First-principles data

the reaction Ru(C6H6)(tmm)* → Ru(CH2C(CH)CH2)(C6H6)* + H* on Ru(0001) precovered with 12.6 O per nm² (1.59 nm² cell, tmm: trimethylenemethane) was studied in RPBE//rev-vdW-DF2 (remark: the barrier may be too low, as DFT didn't follow the whole path; it binds differently on the clean surface; the clean surface's cell may differ in width; the top lies below the separated reactants or products), where its change in transition-state energy from the clean surface, with both energies relative to the gas equals 1.62 eV.
the reaction MoCp(CO)2(NO)* → MoCp(CO)2* + NO* on Mo(110) precovered with 1.1 (Cp) per nm² (1.75 nm² of surface per periodic cell) was studied in RPBE//rev-vdW-DF2 (remark: only an estimate, as no saddle converged; the clean surface's value is doubtful), where its change in transition-state energy from the clean surface, with both energies relative to the gas equals -0.02 eV.